{"formula": "zinc chromate (ZnCrO4)", "sg": "Cmcm, orthorhombic", "xc": "r²SCAN+rVV10", "shear elastic modulus [GPa]": 45, "Young's modulus [GPa]": 115}
{"formula": "RhPrGe2", "sg": "Cmcm, orthorhombic", "xc": "DFT (r2SCAN)", "calculated density [g/cc]": 7.97, "signed distance to the hull of all other phases (positive above) [meV/atom]": -10, "electronic DOS g(EF) [per eV per atom]": 0.41}
{"formula": "WO3", "sg": "P212121", "xc": "r²SCAN+U", "signed distance to the hull of all other phases (positive above) [meV/atom]": 25}
{"formula": "Pb2SrS3", "sg": "Immm, orthorhombic", "xc": "r²SCAN+rVV10", "formation energy [eV per atom]": -1.3}
{"formula": "LiRbO2", "sg": "P2_1/m, monoclinic", "xc": "DFT (r2SCAN)", "atomic volume [Å3/atom]": 15}
{"formula": "VNbO2F6", "sg": "Cm, monoclinic", "xc": "r²SCAN+rVV10", "calculated density [g/cc]": 3.91, "signed distance to the hull of all other phases (positive above) [meV/atom]": 57, "E_coh [eV per atom]": 5.28}
{"formula": "Ga2Os (111) surface", "sg": "Fddd, orthorhombic", "xc": "DFT (r2SCAN)", "WF [eV]": 4.6}
{"formula": "Mg14FeCrO16", "sg": "Pmmm", "xc": "r²SCAN+U", "calculated density [g/cc]": 3.86, "signed distance to the hull of all other phases (positive above) [meV/atom]": 58}